First-principles data

Q: What does r²SCAN give for CrPt₂Zn (#123)?
A: The polycrystalline transverse sound velocity is 2.368 km/s and the Debye characteristic temperature from elastic data is 324.7 K.

Task: estimate the r²SCAN result for Sc3ZnN (Cmcm).
Answer: mass per unit volume 4.184 g/cc, ⟨dNN⟩ 2.366 Å, a-axis length 3.295 Å, lattice constant b 11.80 Å, length of lattice vector c 8.746 Å and average of the 6 shortest interatomic distances from the N site 2.240 Å

Task: estimate the WC result for Zr₂MnPt₉ (#123).
Answer: net magnetization 0.37 μB/atom

Q: What does HSE06 give for Ba₂AlSnP (#11)?
A: The theoretical smallest direct gap is 0.829 eV.

Q: What does HSE06 give for CdB2O4 (I4/m)?
A: The volume per atom is 10.6 Å³ per atom.

Q: What does GGA-PBEsol give for MgCd₂Zn₂O₅ (#1) (chemically ordered, P1)?
A: The heat of formation is -1.52 eV/atom.

Q: What does r²SCAN give for Pt₂FeNi₂Si₂ (#12) (collinear up-up-down state) (remark: doubtful)?
A: The energy relative to the FM-initialized state is 8.959 meV per Fe atom.

Task: estimate the HSE06 result for Ta₃Ti₂W₃ (#71) (+1.6% [001] uniaxial strain, lateral dimensions fixed).
Answer: theoretical bandgap energy 0.00 eV

Task: estimate the r²SCAN result for Ru4Pt (Immm).
Answer: volume per atom 14.0 Å³ per atom

Task: estimate the MACE-MPA-0 (machine-learned potential) result for GeCu₂O₄ (#15) (-1.5% (110) biaxial strain, out-of-plane dimension fixed) (remark: doubtful: it relaxed to a cell whose proportions differ from the given one's by over 8%).
Answer: strain energy 3.272 meV atom⁻¹ and mean biaxial stress (tension positive) -2.878 GPa

Q: What does PET-OMat-S (machine-learned potential) give for MgCd3Te4 (P-4m2)?
A: The C44 is 17.77 GPa, the νH is 0.337, the polycrystalline longitudinal elastic wave velocity vl is 3.200 km/s, the polycrystalline transverse sound velocity is 1.587 km/s and the Debye characteristic temperature from elastic data is 160.8 K.

Task: estimate the LDA result for AgAuSn (#216) (remark: without LO-TO splitting).
Answer: maximum zone-center phonon frequency (no LO-TO splitting) 159 cm^-1